DFT results

| Formula | System | Method | Remark | Zn 2p chemical shift in binding energy, referenced to the average of all Zn sites in the defect-free film [eV] |
|---|---|---|---|---|
| amorphous InGaZnO4 (cooled at 270 K/ps) | Zn atom (neighbours O at 1.88, 1.92, 1.98 and 2.11 Å; nearest metal Zn at 3.00 Å), defect-free, quenched sample 7 | HSE06 ΔSCF on r²SCAN geometries | not checked against measurements; a learned potential made the glass | 0.01 |